LDA run on S₄TeZr, neutral Te on the Zr site in a sheet, 36-atom cell finished: electron affinity = 5.1 eV
r²SCAN run on Ga₂S₂Te(010) surface (Cc, monoclinic), 6.9 Å film finished: electron affinity = 4.3 eV
SOGGA run on calcium hexafluorotitanate (CaTiF₆) (Fm3̄m, cubic), (001) surface, 8.2 Å film finished: electron affinity = 4.5 eV
GGA-PBEsol run on anticotunnite lithia(001) surface, 14.6 Å film finished: electron affinity = 1.1 eV
r²SCAN run on K2NaScF6, (100) film, about 12 Å thick, with Cl for the outermost F finished: electron affinity = 3.0 eV
GGA-PBEsol run on AlAsB₂P₂(100) surface (C2, monoclinic), 10.3 Å film finished: electron affinity = 4.4 eV
r²SCAN run on S₃SeSnTi (Cm, monoclinic), atomically thin sheet, 1 layer (remark: doubtful) finished: electron affinity = 6.3 eV
HSE12s run on potassium nitrite (KNO₂) (P2₁/c, monoclinic), (001) surface, 6.7 Å film finished: electron affinity = 1.5 eV
r²SCAN run on TiTaO4 (P21/c), (010) surface, 9.4 Å film finished: electron affinity = 4.1 eV
r²SCAN run on potassium cyanide (KCN) (Cc, monoclinic), (010) surface, 8.7 Å film finished: electron affinity = 0.7 eV
HISS run on Cl₆NaTl₂Y(112̄0) surface (R3̄, rhombohedral), 7.5 Å film finished: electron affinity = 2.2 eV
WC run on potassium dithiomolybdate (K₂MoO₂S₂) (C2/c, monoclinic), (001) surface, 12.3 Å film finished: electron affinity = 3.4 eV